gas-phase DI channel e⁻ + SiCl2(NH3) → 2e⁻ + SiCl(NH3)⁺ + Cl by CCSD(T)//ωB97X-D3(BJ) (remark: not checked against measurements) → thermodynamic threshold (T = 0 K) 10.58 eV
the gas-phase ion-pair formation e⁻ + CH2=CF → CH2C⁺ + F⁻ + e⁻, parent molecule: 1-fluorovinyl radical by CCSD(T)//ωB97X-D3(BJ) (remark: not checked against measurements) → thermodynamic threshold (T = 0 K) 11.81 eV
HCNH⁺ + H + 2e⁻ channel in electron ionization of gas-phase CH2=NH, parent molecule: methanimine by ωB97M-V//ωB97X-D3(BJ) → thermodynamic threshold (T = 0 K) 11.09 eV
gas-phase ion-pair formation e⁻ + GeHEt3 → GeHEt2⁻ + C2H5⁺ + e⁻ by r2SCAN-D4//ωB97X-D3(BJ) (remark: not checked against measurements) → thermodynamic threshold (T = 0 K) 9.95 eV
gas-phase EI fragmentation AsO2H + e⁻ → [As(O)H]⁺ (rearrangement ion) + O + 2e⁻ by CCSD(T)//ωB97X-D3(BJ) (remark: not checked against measurements) → thermodynamic threshold (T = 0 K) 11.95 eV
electron-impact ion-pair formation from gas-phase AlCl3(PH3) producing AlCl3⁻ and PH3⁺ by B2GP-PLYP-D3(BJ)//ωB97X-D3(BJ) (remark: not checked against measurements) → thermodynamic threshold (T = 0 K) 9.21 eV
the gas-phase ion-pair formation e⁻ + LuCl → Lu⁺ + Cl⁻ + e⁻ by ωB97M-V//ωB97X-D3(BJ) (remark: not checked against measurements) → thermodynamic threshold (T = 0 K) 7.33 eV
gas-phase dissociative ionization e⁻ + AlMe(OSiMe3) → AlMe + OSiMe3⁺ (rearranged) + 2 e⁻ by PBE0-D3(BJ)//ωB97X-D3(BJ) (remark: not checked against measurements) → thermodynamic threshold (T = 0 K) 10.23 eV
gas-phase dissociative ionization e⁻ + MoCl4(PMe3) → MoCl4 + PMe3⁺ + 2 e⁻ by r2SCAN-D4//ωB97X-D3(BJ) (remark: not checked against measurements) → thermodynamic threshold (T = 0 K) 8.90 eV
gas-phase ion-pair formation e⁻ + MoCp → Mo⁺ + Cp⁻ + e⁻ by ωB97M-V//ωB97X-D3(BJ) (remark: not checked against measurements) → thermodynamic threshold (T = 0 K) 7.51 eV
Cl⁻ production by DEA to gas-phase GaCl3(NH3) with GaCl2(NH3) as the neutral fragment by ωB97M-V//ωB97X-D3(BJ) (remark: not checked against measurements) → thermodynamic threshold (T = 0 K) 0.90 eV
electron-induced loss of a singly charged chlorine cation from gas-phase HfCl3(O2CH) leaving neutral HfCl2(O2CH) and 2 free electrons by ωB97M-V//ωB97X-D3(BJ) (remark: not checked against measurements) → thermodynamic threshold (T = 0 K) 18.17 eV
gas-phase DI channel e⁻ + FeOCl → 2e⁻ + FeCl⁺ + O by B2GP-PLYP-D3(BJ)//ωB97X-D3(BJ) (remark: not checked against measurements; a ground state's spin is unsure) → thermodynamic threshold (T = 0 K) 12.61 eV
gas-phase dissociative electron attachment e⁻ + Si(OMe)3(StBu) → Si(OMe)3⁻ + StBu by r2SCAN-D4//ωB97X-D3(BJ) (remark: not checked against measurements) → thermodynamic threshold (T = 0 K) 2.62 eV
electron-induced loss of a singly charged chlorine cation from gas-phase PtCl2(CO) leaving neutral PtCl(CO) and 2 free electrons by CCSD(T)//ωB97X-D3(BJ) (remark: not checked against measurements) → thermodynamic threshold (T = 0 K) 15.45 eV
gas-phase dissociative electron attachment e⁻ + SiH3(OMe) → SiH2(OMe)⁻ + H by CCSD(T)//ωB97X-D3(BJ) (remark: not checked against measurements) → thermodynamic threshold (T = 0 K) 2.63 eV